a-InZnO (In:Zn = 5:1), In atom (bonded to 6 O; 3.89 Å from the defect) at an O vacancy holding two H (charge 0; as two H on metals; the missing O was bonded to 2 In and 1 Zn; nearest metals Zn at 2.0 Å, In at 2.2 Å, In at 2.5 Å, Zn at 2.7 Å and In at 3.5 Å) | r²SCAN (remark: not checked against measurements; a learned potential made the glass; includes a lasting rearrangement of the glass; with the core hole its sign may differ) | initial-state In 1s binding-energy shift (relative to its element's mean in the defect-free film) -0.56 eV | initial-state In 1s binding-energy shift (relative to the same atom without the defect) -0.14 eV
amorphous In-Zn oxide (In:Zn = 2:1), In atom (bonded to 4 O and 1 H; to 5 O without the defect; 1.91 Å from the defect) at interstitial H (charge -1; as H on metal; nearest metals In at 1.8 Å, In at 1.9 Å, In at 3.0 Å, In at 3.4 Å and Zn at 3.7 Å) | r²SCAN (remark: not checked against measurements; a learned potential made the glass; usually not the lowest form at this charge; includes a lasting rearrangement of the glass; without the cell's charged background, about 0.2 eV higher per unit of positive charge; with the core hole its sign may differ) | initial-state In 1s binding-energy shift (relative to its element's mean in the defect-free film) 0.05 eV | initial-state In 1s binding-energy shift (relative to the same atom without the defect) 0.29 eV
amorphous In-Ga-Zn-O (In:Ga:Zn = 10:1:1), In atom (bonded to 4 O; to 5 O without the defect; 2.18 Å from the defect) at an O vacancy (charge 0; the missing O was bonded to 3 In and 1 Ga; nearest metals Ga at 1.5 Å, In at 2.2 Å, In at 2.2 Å, In at 2.8 Å and In at 3.6 Å) | r²SCAN (remark: not checked against measurements; a learned potential made the glass; the structure isn't a minimum in HSE06; includes a lasting rearrangement of the glass; with the core hole its sign may differ) | initial-state In 1s binding-energy shift (relative to its element's mean in the defect-free film) 0.14 eV | initial-state In 1s binding-energy shift (relative to the same atom without the defect) -0.09 eV
amorphous In-Ga-Zn-O (In:Ga:Zn = 3:1:1), In atom (bonded to 5 O; 3.51 Å from the defect) at an O vacancy (charge +2; the missing O was bonded to 2 In and 1 Ga; nearest metals Ga at 2.1 Å, In at 2.2 Å, In at 2.3 Å, In at 3.2 Å and Zn at 3.3 Å) | r²SCAN (remark: not checked against measurements; a learned potential made the glass; includes a lasting rearrangement of the glass; without the cell's charged background, about 0.2 eV higher per unit of positive charge; with the core hole its sign may differ) | initial-state In 1s binding-energy shift (relative to its element's mean in the defect-free film) 0.20 eV | initial-state In 1s binding-energy shift (relative to the same atom without the defect) -0.28 eV
amorphous In-Ga oxide (In:Ga = 1:1), In atom (bonded to 6 O; 3.03 Å from the defect) at an O vacancy holding two H (charge +2; as one H on metal and a hydroxyl; the missing O was bonded to 2 In and 1 Ga; nearest metals Ga at 1.8 Å, In at 2.3 Å, In at 2.9 Å, In at 3.7 Å and Ga at 3.7 Å) | r²SCAN (remark: not checked against measurements; a learned potential made the glass; without the cell's charged background, about 0.2 eV higher per unit of positive charge; with the core hole its sign may differ) | initial-state In 1s binding-energy shift (relative to its element's mean in the defect-free film) 0.59 eV | initial-state In 1s binding-energy shift (relative to the same atom without the defect) 0.31 eV
amorphous In-Ga-Zn-O (In:Ga:Zn = 1:1:2), In atom (bonded to 6 O; 3.90 Å from the defect) at an O vacancy (charge +2; the missing O was bonded to 2 In and 2 Zn; nearest metals Zn at 2.3 Å, In at 2.3 Å, In at 2.3 Å, Zn at 2.8 Å and Zn at 3.2 Å) | r²SCAN (remark: not checked against measurements; a learned potential made the glass; without the cell's charged background, about 0.2 eV higher per unit of positive charge; with the core hole its sign may differ) | initial-state In 1s binding-energy shift (relative to its element's mean in the defect-free film) 0.22 eV | initial-state In 1s binding-energy shift (relative to the same atom without the defect) 0.40 eV
amorphous In-Ga-Zn-O (In:Ga:Zn = 4:1:1), In atom (bonded to 6 O; to 5 O without the defect; 2.62 Å from the defect) at two interstitial H from a split H2 (charge 0; as one H on metal and a hydroxyl; the metals nearest to either H are In at 1.8 Å, In at 2.6 Å, In at 2.6 Å, In at 2.6 Å and In at 2.7 Å) | r²SCAN (remark: not checked against measurements; a learned potential made the glass; with the core hole its sign may differ) | initial-state In 1s binding-energy shift (relative to its element's mean in the defect-free film) 0.15 eV | initial-state In 1s binding-energy shift (relative to the same atom without the defect) 0.08 eV
amorphous InGaZnO4 generated with a cooling rate of 3 K/ps, In atom (bonded to 6 O; 3.75 Å from the defect) at an O vacancy with one H 2.2 Å away (charge -1; as H on metal; the missing O was bonded to 2 Ga and 1 Zn; the metals nearest to the vacant site are Ga at 1.6 Å, Ga at 1.6 Å, Zn at 2.1 Å, Ga at 3.2 Å and Zn at 3.4 Å) | r²SCAN (remark: not checked against measurements; a learned potential made the glass; metals trap two of the electrons, and in HSE06 such forms are almost never as stable as charge +1; without the cell's charged background, about 0.2 eV higher per unit of positive charge; with the core hole its sign may differ) | initial-state In 1s binding-energy shift (relative to its element's mean in the defect-free film) -0.29 eV | initial-state In 1s binding-energy shift (relative to the same atom without the defect) -0.04 eV
a-InGaO (In:Ga = 2:1), In atom (bonded to 6 O; 3.99 Å from the defect) at an O vacancy (charge 0; the missing O was bonded to 3 In and 1 Ga; nearest metals In at 2.0 Å, In at 2.1 Å, In at 2.1 Å, Ga at 2.3 Å and Ga at 4.0 Å) | r²SCAN (remark: not checked against measurements; a learned potential made the glass; it may ionize in a larger cell; with the core hole its sign may differ) | initial-state In 1s binding-energy shift (relative to its element's mean in the defect-free film) -0.18 eV | initial-state In 1s binding-energy shift (relative to the same atom without the defect) 0.04 eV
amorphous In-Ga-Zn-O (In:Ga:Zn = 2:1:3), In atom (with a share of the trapped electrons; neighbours O at 2.16, 2.20, 2.25 and 2.29 Å; nearest metal Ga at 2.70 Å; 5.56 Å from the defect) at an O vacancy holding one H (charge -1; as H on metal; the missing O was bonded to 2 In, 1 Ga and 1 Zn; nearest metals In at 2.0 Å, In at 2.2 Å, Zn at 2.5 Å, Ga at 3.0 Å and Zn at 3.1 Å) | r²SCAN (remark: not checked against measurements; a learned potential made the glass; metals trap two of the electrons, and in HSE06 such forms are almost never as stable as charge +1; without the cell's charged background, about 0.2 eV higher per unit of positive charge; with the core hole its sign may differ) | initial-state In 1s binding-energy shift (relative to its element's mean in the defect-free film) 0.17 eV | initial-state In 1s binding-energy shift (relative to the same atom without the defect) -0.57 eV
a-InZnO (In:Zn = 1:2), In atom (bonded to 4 O; to 5 O without the defect; 2.54 Å from the defect) at an O vacancy (charge +2; the missing O was bonded to 2 In and 2 Zn; nearest metals Zn at 2.2 Å, In at 2.5 Å, In at 2.6 Å, Zn at 2.7 Å and Zn at 3.1 Å) | r²SCAN (remark: not checked against measurements; a learned potential made the glass; without the cell's charged background, about 0.2 eV higher per unit of positive charge; with the core hole its sign may differ) | initial-state In 1s binding-energy shift (relative to its element's mean in the defect-free film) 0.03 eV | initial-state In 1s binding-energy shift (relative to the same atom without the defect) 0.41 eV
amorphous In-Zn oxide (In:Zn = 1:1), In atom (bonded to 6 O; 2.50 Å from the defect) at an O vacancy with one H 4.1 Å away (charge -1; as H on metal; the missing O was bonded to 2 In and 2 Zn; the metals nearest to the vacant site are Zn at 1.6 Å, In at 1.8 Å, In at 2.5 Å, In at 3.1 Å and Zn at 3.3 Å) | r²SCAN (remark: not checked against measurements; a learned potential made the glass; metals trap two of the electrons, and in HSE06 such forms are almost never as stable as charge +1; without the cell's charged background, about 0.2 eV higher per unit of positive charge; with the core hole its sign may differ) | initial-state In 1s binding-energy shift (relative to its element's mean in the defect-free film) -0.17 eV | initial-state In 1s binding-energy shift (relative to the same atom without the defect) 0.23 eV